| formula | space group | functional | remark | result |
|---|---|---|---|---|
| P3121 BeF2(10-10) on R-3c Al2O3(01-12) | - | r²SCAN+rVV10 | - | separation work 2.31 J/m2; shortest film–substrate distance 1.56 Å; interface dipole 1.12 eV |
| WSe2(0001) (P6_3/mmc)/RbBr(100) (Fm-3m) junction | - | r²SCAN+rVV10 with HSE06 band edges | - | VBM of WSe2 relative to RbBr 1.39 eV; CBM of WSe2 relative to RbBr -2.56 eV |
| CuTi on amorphous HfO2 | - | r2SCAN | a learned potential made the glass | separated-electrode WF 3.56 eV; unrelaxed work of separation 3.40 J/m2 |
| Ca2SnN | Cmcm, orthorhombic | r2SCAN | - | D_calc 4.08 g/cm^3; ΔE vs. competing phases 13 meV per atom; crystal binding energy relative to isolated atoms 3.92 eV atom⁻¹; total density of states (TDOS) at E_F 0.16 per eV per atom |